Simulation summary

We ran GGA-PBE on MgSnN2 (I-42d) (remark: without LO-TO splitting) and found that its highest optical phonon frequency at Γ is 613 cm-1.
When a nanosheet of ZnAl₂S₄ is calculated with GGA-PBEsol (remark: without LO-TO splitting), the highest optical phonon frequency at Γ is 578 cm-1.
We ran PET-OMAD-S (machine-learned potential) on Zr₂Sn₃Al₃ (#115) (remark: without LO-TO splitting) and found that its highest optical phonon frequency at Γ is 265 cm-1.
We ran EAM (force field) on hcp Co (P63/mmc) (remark: without LO-TO splitting) and found that its highest optical phonon frequency at Γ is 360 cm-1.
We ran GGA-PBEsol on VFe₃N (#123) (remark: doubtful; without LO-TO splitting) and found that its highest optical phonon frequency at Γ is 657 cm-1.
When W₇Co (#229) is calculated with PET-OMat-S (machine-learned potential) (remark: without LO-TO splitting), the highest optical phonon frequency at Γ is 221 cm-1.
We ran GFN1-xTB (tight binding) on ScGa₃N₄ (#221) (ε_biax = +0.5% in the (110) plane) (remark: without LO-TO splitting) and found that its highest optical phonon frequency at Γ is 411 cm-1.
We ran GGA-PBE on CsRbSnI₆ (#216) (remark: without LO-TO splitting) and found that its highest optical phonon frequency at Γ is 151 cm-1.